Crystal  Space group  Theory  Result
MgNiGa  Imma  DFT-r2SCAN  Ni 3d PDOS per atom integrated over occupied states 9.0; band center ε_3d − E_F of occupied Ni states -1.90 eV; Ga 4s PDOS per atom integrated over occupied states 1.2; band center ε_4s − E_F of occupied Ga states -7.33 eV; Ga 4p PDOS per atom integrated over occupied states 3.0; band center ε_4p − E_F of occupied Ga states -3.75 eV
tetragonal Pd4ZnIn3  P4/mmm  DFT-r2SCAN  volume 16.6 A^3/atom
tetragonal Fe3PtAl4  P4/mmm  DFT-r2SCAN  volume 12.8 A^3/atom
orthorhombic Pd2Au3In  Fddd  DFT-HSE06  theoretical band-gap energy 0.00 eV
trigonal Sr6N3H2Br  P-3m1  r2SCAN shifted to the HSE06 gap  ordinary refractive index at 589 nm 2.29; index of refraction along c at a wavelength of 589 nm 2.37
C15 UIr2  -  DFT-r2SCAN  magnetisation μ_0M 0.46 T; spin polarization at E_F 26 %
La4IrPtI2  P2/m  r2SCAN+rVV10  volume 32.1 A^3/atom
3R-TaS2  R3m  r2SCAN+rVV10  mean Bader atomic volume of tantalum 12.6 Å³; mean Bader atomic volume of sulfur 23.2 Å³